Simulation summary

1. KPbNbTcO6 (space group F-43m): r2SCAN formation energy -2.14 eV per atom
2. RbV2HS2 (space group P4/mmm): r2SCAN density 3.85 g/cm³, energy above competing phases -75 meV/atom, cohesive energy 4.16 eV/atom
3. RbAg(CN)3 (space group C222): r2SCAN formation energy 0.31 eV per atom
4. Ruddlesden-Popper Sr2HfO4, start: r²SCAN: GW (G0W0@r2SCAN) computed band gap 5.92 eV